| compound | case | method | B–N_LG distance (LG: leaving group) [angstrom] |
|---|---|---|---|
| first intermediate in the aqueous cleavage of the B-N bond of B(OH)2-NHB(NH2)2 (a cluster model of boron nitride) by water | 3 further explicit waters, in pure water, associative path; at this point: adduct | B3LYP-D4/C-PCM | 1.488 |